DFT results

WC run on MnIrCoGe in F-43m, at 9 GPa finished: net moment = 1.25 μB/atom
PET-OMat-S (machine-learned potential) run on Ni9FeSn2 in Immm finished: shear modulus (Hill average) = 63.33 GPa, Young's modulus (Hill average) = 168.8 GPa, highest zone-centre vibration of the computed cell = 261.0 cm⁻¹, energy of mixing from Ni3Sn and Ni3Fe in the I4/mmm structure = 21.81 meV/atom, Poisson's ratio (Hill average) = 0.332, longitudinal speed of sound in a polycrystal = 5.224 km/s
r2SCAN+D4+SOC run on monoclinic Ga2AuCu3Ca4 in Cm finished: volume = 20.8 Å³/atom
DFT (r2SCAN) run on trigonal CdHgSTe in P3m1 finished: volume = 30.3 Å³/atom